We ran TPSS on nitrogen incorporated on the carbon sublattice (NC) in Hf2CSn MAX phase (substitution level 1/8) (remark: doubtful) and found that its density of states within about 0.4 eV of the Fermi level is 0.320 states/eV per atom.
When the (10-10) surface of PbS [P63mc] (14.2 Å film) is calculated with r2SCAN meta-GGA (remark: doubtful: it includes the strain energy of another functional's geometry), the surface energy is 0.35 J/m2.
When oxygen incorporated on the nitrogen sublattice (ON) in N1 Nb1 Ta1 [P4/nmm] (substitution level 1/8) is calculated with GGA-PBE (remark: doubtful: it includes the strain energy of another functional's geometry), the substitution energy is -1.08 eV.
We ran DFT-LDA on Mo1 Sn2(0001) surface [P6222] (9.9 Å thick) and found that its work function is 4.61 eV.
We ran r2SCAN meta-GGA on Cd1 Pb1 S1 Se1(11-20) surface [P3m1] (4.1 Å thick) and found that its electron affinity is 4.30 eV.
When a neutral Ga vacancy in InGaO3 [R-3] (40-atom cell) is calculated with GGA-PBE, the net spin moment of the cell is 3 μB and the largest spin moment on one atom is 0.431 μB.
When In1 Pd2 Sb1 [P4/mmm] is calculated with GGA-PBE, the density of states within about 0.4 eV of the Fermi level is 0.391 states/eV per atom.
We ran r2SCAN meta-GGA on chlorine incorporated on the carbon sublattice (ClC) in Nb2CSn MAX phase (substitution level 1/8) and found that its density of states within about 0.4 eV of the Fermi level is 0.520 states/eV per atom.
We ran GGA-PBEsol on a thin (010)-oriented layer of Pt1 Si2 Ti1 (film thickness ~11 Å, plane indexed on the ordered lattice, Al replacing the outermost Si atoms) and found that its work function is 4.15 eV.
We ran DFT-LDA on Ga1 In4 P2 Sb3 [Cm] and found that its volume is 29.0 Å³/atom.
We ran MACE-MPA-0 (machine-learned potential) on Ge7 Si1 Sn2 [Cm] and found that its bulk modulus is 63 GPa.
When gallium mononitride(10-10) surface (11.0 Å thick) is calculated with HSE06@PBE, the ionization potential is 6.53 eV. When GaN (P63mc) is measured, the ionisation energy is 7.5 eV (p-type; sum of electron affinity and band gap).
When a freestanding sheet of Bi1 Sb3 Se4 Te2 [Pm] (2 ML) is calculated with HSE06@PBE, the calculated smallest direct gap is 0.854 eV.
When rhombohedral perovskite BiAlO3(11-20) surface (8.0 Å thick) is calculated with GGA-PBEsol, the electron affinity is 3.56 eV.
When the (11-20) surface of NaBeAs [P63/mmc] (5.7 Å film) is calculated with PET-OMAD-S (machine-learned potential), the surface energy is 0.92 J/m2.
We ran PBE+D3(BJ) on rhenium incorporated on the molybdenum sublattice (ReMo) (next to 2 S and 4 Te) in Mo2 S3 Te1 [Imm2] (substitution level 1/8) and found that its lattice constant a is 3.214 Å, its lattice constant b is 25.33 Å, its lattice constant c is 5.559 Å, its mean distance from the doped site to its 6 nearest neighbours is 2.588 Å and its change in volume per atom is -1.089 %.
When the (110) surface of SiSe2 [I-42d] (6.3 Å film) is calculated with GGA-PBE, the electron affinity is 4.30 eV.
When a thin (001)-oriented layer of Fe2 Mg1 O3 (t ≈ 13 Å, outermost Fe atoms replaced with Mn) is calculated with GGA-PBEsol (remark: doubtful), the magnetic moment is 1.43 μB/atom.
When bismuth incorporated on the silicon sublattice (BiSi) in Ge1 Pd1 Pt1 Si1 [Pmn21] (doped with 12.5% bismuth) is calculated with GGA-PBEsol, the density of states within about 0.4 eV of the Fermi level is 0.304 states/eV per atom.
We ran GGA-PBEsol on a neutral indium interstitial (In(i)) in Al1 In1 Sb2 [P3m1] (vs. pure elements, 36 atoms/cell) (remark: doubtful) and found that its formation energy is 1.19 eV.
We ran RPBE on B2 Fe1 Ni1(100) surface [Pmn21] (9.2 Å thick) (remark: doubtful: it includes the strain energy of another functional's geometry) and found that its surface energy is 2.86 J/m2.
We ran HSE06@PBE on Mo2 S6 W1 [Cm] and found that its calculated smallest direct gap is 1.955 eV.
We ran SevenNet-l3i5 (machine-learned potential) on Al2 As4 Ga3 P1 [R3m] and found that its formation energy is -0.43 eV/atom.
When Bi2 Nb1 O8 Ta1 [Pm] is calculated with GGA-PBEsol, the density is 8.152 g/cm³, the mean distance to the nearest neighbour is 2.046 Å, the lattice constant a is 4.560 Å, the lattice constant b is 3.213 Å, the lattice constant c is 11.40 Å and the β of the conventional cell is 90.11 °.